DFT results

## the reaction SiHCl3* → SiCl3* + H* on Si-terminated ZrSi2(021) (axes c < a < b)
RPBE//rev-vdW-DF2 results
remark: not checked against measurements
reaction energy E_rxn, non-interacting separate adsorbates: -0.96 eV

## monoclinic HfO2, Sn_Hf-Ta_Hf, net spin moment: 1 μB for charge 0, 0 μB for charge -1
HSE06 hybrid DFT results
remark: one charge is never the lowest (negative U)
configuration coordinate displacement ΔQ for the 0/-1 transition: 1.93 amu^½ Å
peak atomic displacement for the 0/-1 charge-state pair: 0.17 Å

## (111)-oriented silicon in which every top surface atom carries one H atom, etch step (*Si)3SiI + I2(g) → (*Si)2SiI2 + *SiI (I2 breaking the Si-Si back bond), computational cell spanning 1.15 nm² in the surface plane
r²SCAN+rVV10 results
remark: not checked against measurements; a ligand bridges two atoms, which the equation doesn't show; other bonds change too
product energy minus the sum of the isolated reactant energies: 2.11 eV

## HfZrO4 (space group P21), Rh_Zr defect, ordered structure, atoms exchanged with the bulk elements
rev-vdW-DF2 with HSE06 band edges results
remark: not checked against measurements
midgap formation energy: 9.02 eV
lowest-formation-energy charge state at midgap: -1 e

## InAl3P4 (space group P-43m), Gd_In defect, alloy with an ordered atomic arrangement
HSE06 hybrid DFT results
sole stable charge state: 0.00 e

## InAl3As4 (space group P-43m), Ti_In defect, alloy with an ordered atomic arrangement
DD-RSH-CAM results
remark: this method missed its lab check on levels
emission FWHM at room temperature for hole capture in charge state -1: 0.22 eV

## pristine MgO (100) facet, F atom (bonded to 5 Mg of the surface) of the adsorbed product of the step WF6 → WF5* + F*, at a coverage of 0.71/nm²
r²SCAN ΔSCF on r²SCAN+rVV10 geometries results
remark: not checked against measurements; the product may have lower forms
F 1s binding energy shift relative to F bonded to W in gas-phase WF6: -3.06 eV
initial-state term of ΔE_B(F 1s) relative to F attached to W in WF6 gas: -2.36 eV
final-state term of ΔBE(F 1s) vs. gas-phase WF6 (reference F bonded to W): -0.70 eV

## reaction Rh(C2H4)2(Cp)* → Rh(C2H4)(Cp)* + C2H4* on Rh(211) precovered with 7.9 NH per nm², 1.78 nm² of surface per periodic cell
harmonic transition-state theory on RPBE//rev-vdW-DF2 results
remark: the layer rearranges into a higher form than its reference, and a lower one may exist; may be too fast, as any rise to the separated fragments isn't counted; the reactant is unbound in this method, so this means little
lg(k_fwd/s⁻¹) at 200 °C: -17.1
lg(k_fwd/s⁻¹) at 300 °C: -12.2
lg(k_fwd/s⁻¹) at 400 °C: -8.8